AgSn₂TeSe₃ [R3̄m, rhombohedral], neutral N interstitial, 28-atom cell by r²SCAN+SOC → density of states within about 0.4 eV of the Fermi level 0.266 states/eV per atom
TiCl₂ [R3m, rhombohedral] by rVV10 → volume 19.5 Å³/atom
FeAu4, (101) film, about 8 Å thick ({551} on the underlying cubic axes), with Cu for the outermost Au by HSE06 → density of states within about 0.2 eV of the Fermi level 0.281 states/eV per atom, spin polarisation near the Fermi level -13.65 %, largest spin moment on one atom 3.429 μB
CaCu₂Al₂ [P4/nmm, tetragonal], (100) facet, 8.3 Å film by r²SCAN+rVV10 → work function 3.98 eV
RbAuBr₄ [P2₁/c, monoclinic], (001) facet, 8.7 Å film by mBEEF → electron affinity 5.30 eV
ZnTe, Pd on the Zn site, 1 in 16 by PET-OMat-S (machine-learned potential) → substitution energy 1.29 eV
HfNAt [Pmmn, orthorhombic] by HSE06+D3 → calculated band gap 1.93 eV
PuOsB₄ [Cmmm, orthorhombic], (010) facet, 9.4 Å film by PBEsol (remark: not the ground state) → work function 3.17 eV
Ti₃AlCu₁₂ [Fmm2, orthorhombic] by r2SCAN → volume 12.5 Å³/atom
Ag₂SbTe₂Se [Cmc2₁, orthorhombic], (110) facet, 12.4 Å film by LDA (remark: doubtful: it includes the strain energy of another functional's geometry) → surface energy 0.29 J/m2
Hf₃SiN, (110)-oriented film, about 10 Å thick (on the ordered crystal's own axes) by PBEsol → density of states within about 0.2 eV of the Fermi level 0.702 states/eV per atom
CsLiPbSe₂ [C2/m, monoclinic], (001) facet, 9.8 Å film by HSE03+SOC (remark: doubtful: it includes the strain energy of another functional's geometry) → surface energy 0.11 J/m2
YAu3Ga2 [C2/m], (100) surface, 22.9 Å film by WC (remark: doubtful: it includes the strain energy of another functional's geometry) → surface energy 1.32 J/m2
SrIn₈ [I4/mmm, tetragonal] by BEEF-vdW → calculated band gap 0.00 eV
TaMn₅Al₄ [P4/mmm, tetragonal], Re on the Mn site (site 2 of 3), 1 in 20 by r²SCAN+rVV10 (remark: doubtful: it includes the strain energy of another functional's geometry) → substitution energy -0.46 eV
SrW2O6 [C2/m], (010) surface, 13.2 Å film by HSE06 → surface energy 0.89 J/m2
CdGaSbSe [R3m, rhombohedral], (112̄0) facet, 19.4 Å film by HSE06 → surface energy 0.39 J/m2
BiAl₃O₆ [C2, monoclinic] by PBEsol → volume 13.8 Å³/atom
Mn3Ni2 [P4/mmm], (110) surface, 7.8 Å film by PBEsol (remark: doubtful) → surface energy 2.23 J/m2
Ta3Nb5 [P4/mmm], (110) surface, 11.6 Å film by r²SCAN+D3(BJ)-ATM (remark: doubtful: it includes the strain energy of another functional's geometry) → surface energy 2.60 J/m2
LaCrAs2 [R-3m], (11-20) surface, 4.0 Å film by WC → magnetic moment 0.75 μB/atom
Fe₅Sn [P3̄m1, trigonal], (101̄0) facet, 14.2 Å film by r2SCAN → density of states within about 0.2 eV of the Fermi level 0.554 states/eV per atom, spin polarisation near the Fermi level -40.49 %, largest spin moment on one atom 2.921 μB
YZrAs [I4/mmm, tetragonal], (100) facet, 4.0 Å film by HSE06 → work function 3.48 eV
ScAuIn [P6₃/mmc, hexagonal], (101̄0) facet, 8.3 Å film by PBEsol → surface energy 1.40 J/m2
YGaI4 [C2/m], sheet, 2 layers by r²SCAN+rVV10 → hole mass (harmonic mean over directions) 0.528 m_e
LaSe2 [P21/c] by r2SCAN → lattice constant a 8.621 Å, lattice constant b 4.289 Å, lattice constant c 8.564 Å
ε-Ti2N [P42/mnm], (110) surface, 10.4 Å film by BEEF-vdW → density of states within about 0.2 eV of the Fermi level 0.823 states/eV per atom
MgMoN₂ [P6₃/mmc, hexagonal] by r²SCAN-L → calculated widest gap near the Fermi level 0.766 eV, calculated gap between filled and empty levels 0.766 eV
Mg₃Cd₂Zn₃Se₈ [Pm, monoclinic], Ga on the Zn site (site 2 of 3), 1 in 6 by AM05 (remark: doubtful: the moment doesn't fit the electron count, so bands are partly filled on this k-mesh) → net spin moment of the cell 0.665 μB, largest spin moment on one atom 0.192 μB
LaBrI₂, Se on the Br site in a sheet, 1 in 8 by SCAN+rVV10 → electron affinity 5.58 eV
GaAl₄N₅ [I4̄, tetragonal], (100) facet, 13.9 Å film by HSE06 → calculated smallest direct gap 2.083 eV
SrPt₄In [F4̄3m, cubic], Al on the In site, 1 in 4 by r2SCAN → lattice constant a 7.684 Å, mean distance from the doped site to its 16 nearest neighbours 3.271 Å, change in volume per atom -0.356 %